{"formula": "fluorine substituting for oxygen in amorphous InGaZnO4 with a low density of 4.75 g/cm³", "case": "average of 4 sites where the defect anion has 1 In and 1 Ga neighbors, Fermi level at the CBM, relative to ½F2 and ½O2", "xc": "HSE06 hybrid DFT", "remark": "a learned potential made the glass; not checked against measurements; some of its traps are shallow in r2SCAN, and may ionise in a larger cell", "defect formation energy, q = -1 [eV]": -0.15}
{"formula": "HCO adsorbed on the Ru(0001) surface with 1.9 preadsorbed EtCp ligands per nm²", "case": "slab cell with a surface area of 1.59 nm²", "xc": "optB88-vdW//rev-vdW-DF2", "remark": "the same calculation in rev-vdW-DF2 missed its lab check on clean surfaces; an adsorbed state may be short-lived", "E_f [CH4(g)/H2O(g)/H2(g) reference] [eV]": 1.17}
{"formula": "O adatom on Rh(111) precovered with 5.7 CO per nm²", "case": "slab cell with a surface area of 1.57 nm²", "xc": "r²SCAN+rVV10//rev-vdW-DF2", "remark": "the same calculation in rev-vdW-DF2 missed its lab check on clean surfaces; the slab's lower magnetic state isn't used", "formation energy relative to H2O(g) and H2(g) [eV]": 0.39}
{"formula": "Mo(CO)2 on CO/Mo(110) at a precoverage of 8.9 CO/nm²", "case": "slab cell with a surface area of 1.12 nm²", "xc": "r²SCAN+rVV10//rev-vdW-DF2", "remark": "the same calculation in rev-vdW-DF2 missed its lab check on clean surfaces; an adsorbed state may be short-lived", "formation energy w.r.t. Mo(s) + CH4(g) + H2O(g) + H2(g) [eV]": 3.37, "change in adsorption energy relative to the clean surface (positive = weaker binding) [eV]": 1.09}
{"formula": "adsorbed CCHCH(C)O on Ir(111)", "xc": "optB88-vdW//rev-vdW-DF2", "remark": "the same calculation in rev-vdW-DF2 missed its lab check", "E_f [CH4(g)/H2O(g)/H2(g) reference] [eV]": 5.43}